Relaxed structures from a DFT study of Ru(EtCp)2 adsorbed on fluorinated anatase TiO2(101), with 5.2 terminal F and 5.2 bridging F per nm²

They can include metastable forms and reference structures, such as a clean host or a free molecule. Learned potentials proposed many of the starting structures, and made any amorphous part.

A slab (C14F24H18O84RuTi48), relaxed in r2SCAN+rVV10 with the first 42 atoms held:
189
Lattice="11.3252 0 0 0 10.2475 0 0 0 39" pbc="T T F"
F 3.767 3.546 5.002
F 7.538 3.544 5.002
F 11.314 3.545 5
F 1.879 8.669 5.002
F 5.65 8.667 5.001
F 9.429 8.669 5.001
F 3.764 1.224 6.089
F 7.542 1.224 6.09
F 11.317 1.224 6.089
F 1.877 6.347 6.089
F 5.652 6.347 6.089
F 9.429 6.348 6.089
Ti 3.766 3.128 6.697
Ti 7.542 3.128 6.697
Ti 11.317 3.127 6.695
Ti 1.878 8.25 6.697
Ti 5.652 8.25 6.696
Ti 9.428 8.251 6.696
O 1.878 3.411 6.979
O 5.653 3.412 6.982
O 9.428 3.411 6.98
O 3.765 8.535 6.982
O 7.541 8.535 6.98
O 11.316 8.536 6.98
O 3.765 4.921 7.495
O 7.541 4.921 7.494
O 11.316 4.92 7.494
O 1.878 10.044 7.495
O 5.653 10.044 7.493
O 9.428 10.045 7.494
Ti 3.766 0.142 7.724
Ti 7.541 0.141 7.724
Ti 11.317 0.142 7.724
Ti 1.879 5.265 7.725
Ti 5.654 5.265 7.725
Ti 9.43 5.266 7.725
O 3.767 1.957 8.402
O 7.542 1.957 8.403
O 11.316 1.958 8.403
O 1.879 7.081 8.402
O 5.655 7.081 8.403
O 9.43 7.081 8.403
O 1.878 4.924 9.572
O 5.654 4.924 9.572
O 9.429 4.924 9.572
O 3.767 10.048 9.571
O 7.54 10.048 9.571
O 11.316 10.049 9.571
Ti 3.767 1.679 10.265
Ti 7.541 1.678 10.265
Ti 11.316 1.679 10.265
Ti 1.879 6.803 10.266
Ti 5.655 6.801 10.266
Ti 9.429 6.801 10.266
O 1.879 2.025 10.463
O 5.654 2.025 10.464
O 9.429 2.025 10.464
O 3.767 7.148 10.463
O 7.542 7.147 10.464
O 11.317 7.147 10.464
O 3.766 3.507 11.04
O 7.541 3.507 11.041
O 11.317 3.507 11.041
O 1.879 8.631 11.037
O 5.654 8.63 11.039
O 9.429 8.63 11.038
Ti 1.879 3.86 11.212
Ti 5.654 3.859 11.216
Ti 9.429 3.859 11.215
Ti 3.767 8.982 11.212
Ti 7.541 8.982 11.214
Ti 11.316 8.981 11.212
O 3.767 0.591 11.909
O 7.542 0.591 11.91
O 11.317 0.591 11.909
O 1.881 5.715 11.911
O 5.654 5.714 11.912
O 9.429 5.715 11.911
O 1.879 3.557 13.107
O 5.653 3.556 13.108
O 9.428 3.557 13.107
O 3.766 8.68 13.105
O 7.541 8.68 13.105
O 11.318 8.679 13.103
Ti 3.767 0.293 13.772
Ti 7.542 0.29 13.773
Ti 11.316 0.292 13.77
Ti 1.88 5.416 13.775
Ti 5.656 5.412 13.776
Ti 9.429 5.413 13.775
O 1.879 0.647 13.972
O 5.655 0.645 13.973
O 9.429 0.647 13.971
O 3.768 5.768 13.976
O 7.542 5.767 13.975
O 11.317 5.768 13.971
O 3.767 2.122 14.562
O 7.541 2.121 14.561
O 11.317 2.122 14.563
O 1.88 7.246 14.56
O 5.655 7.245 14.561
O 9.429 7.245 14.558
Ti 1.878 2.472 14.727
Ti 5.655 2.467 14.737
Ti 9.428 2.469 14.736
Ti 3.769 7.592 14.731
Ti 7.542 7.591 14.736
Ti 11.316 7.59 14.731
O 1.878 4.355 15.44
O 5.659 4.35 15.443
O 9.433 4.355 15.441
O 3.77 9.479 15.436
O 7.546 9.476 15.437
O 11.314 9.474 15.43
O 1.881 2.201 16.626
O 5.654 2.193 16.631
O 9.421 2.201 16.627
O 3.768 7.324 16.629
O 7.543 7.32 16.628
O 11.313 7.319 16.626
Ti 11.31 9.163 17.25
Ti 1.881 4.044 17.264
Ti 5.661 4.03 17.264
Ti 9.429 4.037 17.263
Ti 3.772 9.162 17.253
Ti 7.545 9.153 17.257
O 3.77 4.379 17.515
O 7.544 4.37 17.528
O 11.32 4.378 17.525
O 1.882 9.502 17.501
O 5.657 9.505 17.504
O 9.428 9.492 17.519
O 7.546 0.76 18.043
O 11.308 0.764 18.006
O 1.883 5.887 18.047
O 5.66 5.883 18.043
O 9.43 5.887 18.045
O 3.766 0.756 18.071
Ti 5.664 1.045 18.302
Ti 1.875 1.052 18.262
Ti 9.429 1.053 18.298
Ti 3.777 6.17 18.295
Ti 7.545 6.172 18.317
Ti 11.318 6.177 18.298
F 5.638 2.942 18.933
F 1.897 2.952 18.927
F 9.442 2.95 18.926
F 0.019 8.091 18.921
F 3.787 8.082 18.925
F 7.535 8.076 18.929
F 1.783 0.638 19.991
F 5.679 0.617 20.025
F 9.448 0.646 20.022
F 3.774 5.78 20.023
F 7.543 5.772 20.034
F 11.31 5.813 20.03
H 2.221 8.403 20.568
H 3.747 1.564 21.165
H 11.205 9.632 21.163
H 2.497 4.135 21.545
H 10.531 8.079 21.558
C 2.195 8.254 21.634
H 0.972 2.156 21.664
H 0.872 4.624 22.009
C 11.05 8.942 21.995
H 4.26 7.539 22.086
C 3.648 1.389 22.222
C 1.745 4.056 22.33
C 3.277 7.805 22.444
C 1.055 8.465 22.472
C 1.367 2.591 22.585
H 9.261 9.964 22.611
H 5.527 0.29 22.7
C 4.596 0.713 23.044
C 2.556 1.811 23.043
C 10.179 9.589 23.061
Ru 2.741 9.819 23.088
H 2.15 4.52 23.232
H 0.58 2.53 23.341
H 10.695 0.185 23.528
C 2.82 7.769 23.798
C 1.452 8.187 23.816
H 9.907 8.881 23.846
C 4.081 0.691 24.379
C 2.818 1.361 24.374
H 3.401 7.476 24.659
H 0.825 8.261 24.691
H 4.558 0.247 25.24
H 2.177 1.521 25.228

The free adsorbate (C14H18Ru), relaxed in r2SCAN+rVV10:
33
C14H18Ru
Ru 0.995 -0.579 0.378
C 1.916 1.105 -0.644
C 0.832 1.583 0.161
C -0.345 2.368 -0.316
C -0.059 3.872 -0.34
C 1.147 1.265 1.522
C 2.408 0.594 1.553
C 2.885 0.495 0.21
H 1.984 1.197 -1.718
H -0.624 2.029 -1.318
H -1.202 2.165 0.332
H 0.198 4.233 0.657
H -0.926 4.432 -0.693
H 0.782 4.094 -1
H 0.53 1.498 2.377
H 2.912 0.229 2.434
H 3.813 0.042 -0.102
C -0.53 -1.911 1.172
C -0.871 -1.56 -0.175
C -2.142 -0.921 -0.628
C -3.234 -1.955 -0.913
C 0.185 -2.041 -1.015
C 1.167 -2.676 -0.194
C 0.723 -2.596 1.161
H -1.128 -1.694 2.045
H -2.488 -0.22 0.137
H -1.948 -0.329 -1.527
H -3.455 -2.539 -0.019
H -2.915 -2.65 -1.692
H -4.156 -1.473 -1.243
H 0.225 -1.938 -2.089
H 2.081 -3.136 -0.536
H 1.243 -2.985 2.023
